First-principles data

Formula & Case & Functional & Remark & Result \\
\hline
outward diffusion of C at the Al/Ru-terminated RuAl(110) surface & 1.3 C atoms/nm², from its most stable site up to 2.15 Å deep to that on the surface & r²SCAN+rVV10 on rescaled rev-vdW-DF2 geometries & not checked against measurements; the slab may have a lower magnetic state & overall barrier (without zero-point energy) 0.58 eV \\
bare α-Al2O3(1-102) & etch step (*Cl)2(*O)2AlCl → the surface without it + AlCl3(g) (AlCl3 leaving; once the site has reacted with 3 HCl), 1.22 nm² cell & RPBE//r²SCAN+rVV10 & not checked against measurements; a lower path may exist; other bonds change too; the products lie above the transition state; the saddle covers only part of the step & overall barrier (largest rise from any state to a later one, desorption included) 1.29 eV \\
P diffusion into the Si-terminated C49-TiSi₂(021) surface & axes a < c < b, 1.2 P atoms/nm², from its most stable site on the surface to that up to 2.37 Å deep & BEEF-vdW on rescaled rev-vdW-DF2 geometries & not checked against measurements; the real surface would probably be partly covered by its own adatoms; the saddle leads to a state with a displaced host atom & overall barrier (without zero-point energy) 3.83 eV \\
F penetration into TiSi(210) (Si/Ti termination) & axes b < c < a, 1.0 F atoms/nm², from its most stable site up to 2.15 Å deep to that 2.15 to 4.3 Å deep & rev-vdW-DF2 & not checked against measurements; a host atom moved far off its site; the saddle leads to a state with a displaced host atom & overall barrier (without zero-point energy) 1.12 eV; zero-point correction to the barrier 0 eV; rate prefactor (300 °C) 4e+12 s⁻¹ \\
α-cristobalite SiO2(101) with 4.9 single silanols per nm² & reaction Si-O-H* + LaCp3 → Si-O-La(C5H5)2* + CpH (next cycle's ligand exchange; following O-H* + SiCl4 → O-SiCl3* + HCl and then O-SiCl3* + H2O → O-SiCl2(OH)* + HCl and then O-SiCl2(OH)* + H2O → O-SiCl(OH)2* + HCl and then O-SiCl(OH)2* + H2O → O-Si(OH)3* + HCl; the grafted Si is bonded to one O of the surface), 1.63 nm² cell & RPBE//r²SCAN+rVV10 & r2SCAN+rVV10 missed its lab check on barriers; the path ends above the lowest product, and the step's own rise may be far lower & overall barrier (largest rise from any state to a later one, desorption included) 0.69 eV \\
nitrogen diffusion from below toward the θ-CuAl₂(001) surface with Al termination & 4 N adatoms per cell (5.5 per nm²), the least tightly bound one going from its lowest-energy absorbed state 2.15–5 Å deep to the lowest-energy one up to 2.15 Å deep, the rest staying on the surface & BEEF-vdW on rescaled rev-vdW-DF2 geometries & not checked against measurements & overall barrier (without zero-point energy) 1.05 eV \\
inward diffusion of P at the W(110) surface & 1.8 P atoms/nm², from its most stable site on the surface to that 2.15 to 4.3 Å deep & BEEF-vdW on rescaled rev-vdW-DF2 geometries & not checked against measurements; the saddle leads to a state with a displaced host atom & overall barrier (without zero-point energy) 8.47 eV \\
migration of the O atom deeper into Ru at its (101̄0) surface & 14.4 at./nm² of adsorbed O (10 per simulation cell), surface-to-subsurface migration of the weakest-bound atom between its most stable sites, final depth up to 2.15 Å, others as surface spectators & BEEF-vdW on rescaled rev-vdW-DF2 geometries & not checked against measurements; metastable, as a structure with a displaced host atom lies lower & overall barrier (without zero-point energy) 0.65 eV \\